Calculated properties

(111)-cut slab of cubic ZrO₂ (P4̄3m) with 5 cationic layers and vacuum on both sides, at +1.5% biaxial strain, bare, held to its symmetry by r2SCAN+rVV10 (remark: the same calculation in HSE06 missed its lab check; keeps its phase only while its symmetry is held; the k-mesh can miss a band edge) => ionisation energy from the bulk band edge (face with the higher vacuum level) 7.51 eV, bulk-based ionization potential (IP) of the surface with lower E_vac 7.43 eV
a free-standing (110) film of 6 cation layers cut from tetragonal (P42/nmc) HfO2, indexed on a 3.6 × 3.6 × 5.2 Å cell, with 1 H2O taken up on each face per 26 Å² cell by HSE06 on r2SCAN+rVV10 geometries (remark: this method missed its lab check; it may have no barrier to the lower form; sensitive to the arrangement of H; only metastable; the k-mesh can miss a band edge) => ionisation energy from the bulk band edge (face with the higher vacuum level) 8.07 eV, bulk-based ionization potential (IP) of the surface with lower E_vac 8.04 eV